Computed values

Calculations on Mo4W4Nb3Ta3 in Amm2, No. 38 (Amm2 order with 67% unlike pairs) with DFT (r2SCAN) yield a density of states within about 0.4 eV of the Fermi energy of 0.608 states/eV per atom and a ΔE relative to the Cmmm configuration of -0.022 meV/atom.

With r2SCAN+SOC, we obtain for Mg2Pt9Au in P4/mmm a density of states within about 0.4 eV of the Fermi energy of 0.743 states/eV per atom.

Calculations on naldrettite (Pd2Sb) with SOGGA yield a density of states within about 0.4 eV of the Fermi energy of 0.274 states/eV per atom.

With hybrid DFT (HSE06), we obtain for uranium diantimonide in P4/nmm, No. 129 (+1% uniaxial strain along [110]) a density of states within about 0.4 eV of the Fermi energy of 0.325 states/eV per atom and a largest on-site spin moment of 2.028 μ_B. In the lab, unstrained USb2 (ZrSiS type, P4/nmm) shows an ordered moment of 1.9 μB (for U).

With DFT (PBEsol), we obtain for ZnRu3Ta8 in P4/mmm, No. 123 (on the lattice of Zr8Ru3Zn) a density of states within about 0.4 eV of the Fermi energy of 0.965 states/eV per atom, an elastic constant C11 of 131.1 GPa, an elastic constant C12 of 119.0 GPa, an elastic constant C13 of 68.94 GPa, an elastic constant C33 of 21.62 GPa and an elastic constant C44 of 40.19 GPa.

Calculations on MnCaO2 in P4/mmm, No. 123 (spins up-down-up-down) with WC yield a density of states within about 0.4 eV of the Fermi energy of 0.258 states/eV per atom, a largest on-site spin moment of 2.641 μ_B and a relative total energy (ferromagnetic start = 0) of -45.74 meV per Mn atom.

With DFT (PBEsol), we obtain for Fe2Mn2Sc4Si3Ge in Pm, No. 6 (+3% biaxial strain in the (010) plane) a density of states within about 0.4 eV of the Fermi energy of 0.707 states/eV per atom, an electron spin polarization in an energy window around EF of 3.04 %, a largest on-site spin moment of 1.579 μ_B, an energy relative to the unstrained structure of 10.88 meV/atom and a half-trace of the in-plane stress tensor (compression negative) of 4.122 GPa.

Calculations on Co6Ta7 μ phase with v2-sregTM yield a density of states within about 0.4 eV of the Fermi energy of 1.001 states/eV per atom.

Calculations on CoTaGe in P4_222, No. 93 with HLE17 yield a density of states within about 0.4 eV of the Fermi energy of 0.705 states/eV per atom.

With DFT (PBEsol), we obtain for Y3Ir3Sn in Cmcm a density of states within about 0.4 eV of the Fermi energy of 0.677 states/eV per atom, a G_Hill of 35.16 GPa, an isotropic Young's modulus in the Voigt–Reuss–Hill (VRH) scheme of 96.37 GPa, a VRH Poisson's ratio of 0.371, a vL (polycrystal) of 3.973 km/s and a S-wave velocity of the polycrystalline material of 1.802 km/s.

With r2SCAN+rVV10, we obtain for NbTiC in P-3m1, No. 164 (P-3m1 order with 12% unlike pairs) a density of states within about 0.4 eV of the Fermi energy of 0.673 states/eV per atom.

With DFT (r2SCAN), we obtain for BiNi2Mn in P4/mmm, No. 123 a density of states within about 0.4 eV of the Fermi energy of 0.705 states/eV per atom and a largest on-site spin moment of 3.974 μ_B.